Computed values

When Zn_Al-Ca_Al in wurtzite AlN (charge -1, spin 1/2, about Cs symmetry, nucleus: N with 2 Al at 1.85 to 1.86 Å, 1 Zn at 2.03 Å and 1 Ca at 2.19 Å, with the most spin) is calculated with DD-PBE0 on HSE06 geometries, the ¹⁴N Fermi contact hyperfine constant is 23.0 MHz, the nitrogen-14 anisotropic hyperfine parameter (A∥ − a)/2 is 35.2 MHz, the quadrupolar coupling constant C_Q for nitrogen-14 is 5.16 MHz and the local spin population from Voronoi analysis is 0.742 electrons.